clean β-Ga2O3(010) slab, C atom (in CH3; bonded to 3 H, and to Ga of the surface) of reacted AlMe3 (split into C2H6Al (on Ga and O) and CH3 (on Ga)), coverage 0.73 per nm²; r²SCAN ΔSCF on r²SCAN+rVV10 geometries (remark: not checked against measurements; the surface is metastable, as it has a lower form; other products may be lower); chemical shift of the carbon 1s binding energy relative to carbon bound to 3 H and Al in vapour-phase trimethylaluminium: -0.18 eV; initial-state contribution to ΔEB(C 1s), referenced to the C site with one Al and 3 H neighbors in Al(CH3)3(g): 1.23 eV; relaxation part of the C 1s core-level binding-energy shift relative to C with 3 H and Al neighbors in isolated gas-phase trimethylaluminum: -1.41 eV
W (100) surface (Im-3m, No. 229), unreconstructed; LDA on rescaled PBEsol geometries (remark: not checked against measurements); E_surf: 4.42 J/m^2 [measured: W (Im-3m): mean surface energy 2.8 J/m² (solid-vapor surface)]